Formula  Symmetry  System  Functional  Result
VMoC  P3m1  -  r2SCAN  density of states within about 0.4 eV of the Fermi level 0.476 states/eV per atom
ordered Ge$_{2.5}$Si$_{0.5}$C  Pm  -  WC  density of states within about 0.4 eV of the Fermi level 0.153 states/eV per atom
Y2PdGa7  P-4m2  Cd substituting for Ga (site 2 of 5), 1 in 28  r²SCAN+rVV10+SOC  density of states within about 0.4 eV of the Fermi level 0.274 states/eV per atom
CaYNi2As2  P63/mmc  Zn substituting for Ni, 1 in 12  r2SCAN  density of states within about 0.4 eV of the Fermi level 0.449 states/eV per atom
AuAsTe  Pnma  -  mBEEF  density of states within about 0.4 eV of the Fermi level 0.276 states/eV per atom
Ta2WMo  Fm-3m  neutral W-on-Mo antisite, 32-atom cell  rMS-RPBEl  density of states within about 0.4 eV of the Fermi level 0.739 states/eV per atom
D022 NbPd3  I4/mmm  Pt substituting for Pd (site 1 of 2), 1 in 27  r2SCAN  density of states within about 0.4 eV of the Fermi level 0.477 states/eV per atom
Cu$_2$ZnSnSe$_2$Te$_2$  Fmm2  neutral point defect Zn$_\text{Cu}$, 32-atom host supercell  HSE06  density of states within about 0.4 eV of the Fermi level 0.168 states/eV per atom
SrAu$_4$In  F$\bar{4}$3m  point defect K$_\text{Sr}$, x_K = 25%  r2SCAN  density of states within about 0.4 eV of the Fermi level 0.487 states/eV per atom
LaPt$_3$Sn  P2  point defect Ga$_\text{Sn}$, 1-in-6 replacement  r2SCAN  density of states within about 0.4 eV of the Fermi level 0.402 states/eV per atom
NaPd$_3$Ge$_2$  Imma  point defect Co$_\text{Pd}$ (site 2 of 2), 1-in-18 replacement  vdW-DF3-opt2  density of states within about 0.4 eV of the Fermi level 0.298 states/eV per atom
Y$_8$CP$_3$Se$_3$  R$\bar{3}$m  -  HSE06  density of states within about 0.4 eV of the Fermi level 0.388 states/eV per atom
Mo$_9$NiSi$_6$  C2  neutral point defect v$_\text{Mo}$ (6-fold site), 32-atom host supercell  r²SCAN+SOC  density of states within about 0.4 eV of the Fermi level 0.520 states/eV per atom
MgTaIr$_2$  P4/mmm  neutral point defect v$_\text{Ir}$, 32-atom host supercell  PBEsol  density of states within about 0.4 eV of the Fermi level 0.577 states/eV per atom
Ca2MnRh3  R-3m  -  PBEsol  density of states within about 0.4 eV of the Fermi level 0.767 states/eV per atom; largest spin moment on one atom 3.194 μB
Heusler MgNi$_2$Sb  -  -  r²SCAN+rVV10  density of states within about 0.4 eV of the Fermi level 0.437 states/eV per atom
γ-MoC  P-6m2  -  SOGGA  density of states within about 0.4 eV of the Fermi level 0.234 states/eV per atom
Ta$_4$PtNi  P4/mcc  -  WC  density of states within about 0.4 eV of the Fermi level 0.893 states/eV per atom
Mg3RuZn8  P3m1  Cd substituting for Mg (next to 1 Mg, 3 Ru and 12 Zn), 1 in 9  HSE06  density of states within about 0.4 eV of the Fermi level 0.204 states/eV per atom
MoCuAl$_4$  I4/mmm  -  BEEF-vdW  density of states within about 0.4 eV of the Fermi level 0.181 states/eV per atom
ZrTaV4  F-43m  neutral V-on-Ta antisite, 24-atom cell  PBEsol  density of states within about 0.4 eV of the Fermi level 1.576 states/eV per atom
Y$_2$IrGa$_3$  P6$_3$/mmc  point defect Ge$_\text{Ga}$, 1-in-18 replacement  PBEsol  density of states within about 0.4 eV of the Fermi level 0.614 states/eV per atom
L10 NiFe  -  point defect Ge$_\text{Ni}$, x_Ge = 25%  r2SCAN  density of states within about 0.4 eV of the Fermi level 0.559 states/eV per atom; spin polarisation near the Fermi level -39.25 %; net spin moment of the cell 12.89 μB; largest spin moment on one atom 2.890 μB
CaRh4P3  P4/mmm  neutral P vacancy (8-fold site), 32-atom cell  HISS  density of states within about 0.4 eV of the Fermi level 0.243 states/eV per atom